We ran PBE on the (110) surface of B2 iron monoaluminide (8.1 Å thick layer) and found that its E_surf is 1.89 J/m2.

When the (100) surface of Al4CuRu (I422, No. 97) (5.9 Å thick layer) is calculated with PBEsol, the E_surf is 1.86 J/m2.

When the (11-20) surface of Hf4N3 (R3m) (4.8 Å film) is calculated with r²SCAN (remark: doubtful: it includes the strain energy of another functional's geometry), the E_surf is 2.56 J/m2.

When the (001) surface of nickel tungstate (P2/c, No. 13) (7.3 Å thick layer) is calculated with PBEsol (remark: not the ground state), the largest local spin magnetic moment μ_spin is 1.473 μB.

We ran PBE+D3(BJ) on WSSe (P-6m2, No. 187) and found that its a is 3.214 Å and its lattice parameter c is 12.47 Å.

We ran PBEsol on the (001) surface of C38-type manganese aluminum germanide (17.5 Å thick layer) and found that its E_surf is 1.48 J/m2.

When the (100) surface of W2MoSi6 (C2/m) (5.9 Å film) is calculated with SevenNet-0 (machine-learned potential), the E_surf is 1.83 J/m2.

We ran PBEsol on the (0001) surface of hexagonal diamond tin (3.8 Å thick hydrogen-passivated film) and found that its theoretical direct band gap is 0.683 eV. Experiment gives bulk Sn (α (gray tin), Fd-3m) a band gap of 0.0 eV (zero-gap).